Computed values

Compound; Space group; Case; Theory; Remark; Result; measured
PtYMg5; Cmcm; Ca incorporated on the Mg sublattice (Ca_Mg) (10-fold site), site fraction 1/30; r2SCAN; -; substitution energy 0.1 eV; -
ThK4O4; C2/m; neutral Th antisite on the K site (Th_K) (4-fold site), 27-site supercell; r2SCAN; doubtful; net spin moment of the cell 1 μB; -
AlRuBa2O6; R-3m; neutral vacancy on the O sublattice (V_O) (site 2 of 2), 40-atom cell, chemical potentials of the pure elements; PBEsol; not the ground state; defect formation energy 3.3 eV; -
(100)-oriented MoV2O6 surface; P4_2/mnm; 7.0 Å thick; r2SCAN; doubtful: differences from other cells or methods may come from unequal k-meshes, smearings or other settings; largest spin moment on one atom 1.543 μB; -
Ca2Ta2O7; C2/m; Mo substituting for Ta, 1 in 6; HLE17; -; "net spin moment of the cell 1 μB; largest spin moment on one atom 0.846 μB"; -
dittmarite-type KH2CoPO5; -; As incorporated on the P sublattice (As_P), site fraction 1/4; PBEsol; -; "net spin moment of the cell 12 μB; largest spin moment on one atom 2.540 μB"; -
CrCo7Rh; Imm2; -; MACE-MPA-0 (machine-learned potential); -; "shear modulus (Hill average) 110.3 GPa; Young's modulus (Hill average) 279.8 GPa; highest zone-centre vibration of the computed cell 228.5 cm⁻¹; energy of mixing from CrRh8 and CrCo8 in the I4/mmm structure 22.95 meV/atom; Poisson's ratio (Hill average) 0.268; longitudinal speed of sound in a polycrystal 6.141 km/s"; -
(100)-oriented zirconium titanate surface; P-42_1m; 7.1 Å thick; PBEsol; -; ionization energy 7.5 eV; -
Mn2SrBaF12; R-3m; -; SOGGA11; -; net moment 0.4 μB/atom; -
(010)-oriented Ir6NbTi5 surface; Immm; 10.5 Å thick; MACE-MPA-0 (machine-learned potential); -; surface energy 2.8 J/m2; -
AlCrGa2O6; R3; -; DD-RSH-CAM; -; largest spin moment on one atom 2.656 μB; -
Al3CuPt2; P-4m2; neutral Al antisite on the Pt site (Al_Pt) (next to 6 Al and 2 Cu), 24-site supercell; HSE12; -; density of states within about 0.4 eV of the Fermi level 0.324 states/eV per atom; -
(100)-oriented RuThSi3 surface; I4mm; 6.3 Å thick; MS1; -; density of states within about 0.2 eV of the Fermi level 0.363 states/eV per atom; -
Mo2NbVO10; P4mm; -; r2SCAN; -; "density of states within about 0.4 eV of the Fermi level 0.257 states/eV per atom; spin polarisation near the Fermi level -9.93 %; largest spin moment on one atom 0.656 μB"; -
SnNi2Y5; Fmmm; -; HISS; -; density of states within about 0.4 eV of the Fermi level 0.771 states/eV per atom; -
TaLu2LaO7; Cmcm; W incorporated on the Ta sublattice (W_Ta), site fraction 1/4; HSE06; doubtful: it includes the strain energy of another functional's geometry; substitution energy 3.7 eV; -
RhLiNa2H6; Fm-3m; -; mBEEF; -; volume 9 Å³/atom; -
SnZrS4; C2/c; ultrathin sheet, thickness of 2 layers; TM; -; electron affinity 5.7 eV; -
Ba2AuP; R3m; (11-20) surface, 4.6 Å film; PBEsol; -; electron affinity 1.9 eV; -
(100)-oriented Al8Mo3 surface; C2/m; 9.0 Å thick; LDA; -; work function 4.3 eV; -
Ag3Au2Pd2; C2/m; -; r2SCAN; -; volume 17 Å³/atom; -
Y2PtIn; P4/mmm; (110) surface, 5.0 Å film; HISS; doubtful: it includes the strain energy of another functional's geometry; surface energy 1.0 J/m2; -
GaInScN3; C2/m; neutral vacancy on the Sc sublattice (V_Sc), 24-site supercell; LAK; -; "calculated widest gap near the Fermi level 1.603 eV; calculated gap between filled and empty levels 0.000 eV"; -
PdRhLa4; P4/mcc; neutral vacancy on the Pd sublattice (V_Pd), 24-site supercell; r2SCAN; -; "mean outward shift of the defect site's first shell of neighbours 0.009 Å; largest shift of a host atom 0.113 Å"; -
hexagonal boron nitride; -; ultrathin sheet, thickness of 5 layers; rev-vdW-DF2; -; electron affinity 1.8 eV; BN (cubic, F-43m): electron affinity = -0.3 eV
(100)-oriented AuPt surface; Cmmm; 9.7 Å thick; EV93; -; work function 4.3 eV; -
SnPdAg2; P-6m2; -; r2SCAN+SOC; -; "density of states within about 0.2 eV of the Fermi level 0.456 states/eV per atom; mean Fermi velocity 7.235 10⁵ m/s"; -
(10-10)-oriented RhKSe2 surface; P-3m1; 13.2 Å thick; LAK; -; ionization energy 4.0 eV; -
(100)-oriented Y3PSb2 surface; I4/mmm; 8.4 Å thick; r2SCAN; -; "mean distance to the nearest neighbour 2.877 Å; distance between the film's outermost nuclei 7.035 Å; shortest distance between two atoms 2.752 Å"; -
(0001)-oriented metallic rhodium surface; R-3m; 19.6 Å thick; rev-vdW-DF2; -; work function 5.4 eV; Rh (Fm-3m): work function = 4.58 eV (carefully out-gassed surface, thermionic emission)
Zn5Pd4Sr2; Fmmm; Mg incorporated on the Zn sublattice (Mg_Zn) (site 3 of 3), site fraction 1/15; PBEsol; -; density of states within about 0.4 eV of the Fermi level 0.364 states/eV per atom; -
PtNiCoCr; Pmmm; -; r2SCAN; -; net moment 1.1 μB/atom; -